We ran HSE06 on a sodium substitutional on gallium in zinc-blende gallium(III) arsenide (F-43m, no. 216) (S = 1/2 center, net charge -1, symmetry ~C3v) and found that its N↑ − N↓ summed over all As atoms is 0.88 electrons, its N↑ − N↓ summed over all Ga atoms is 0.05 electrons and its N↑ − N↓ summed over all Na atoms is 0.07 electrons.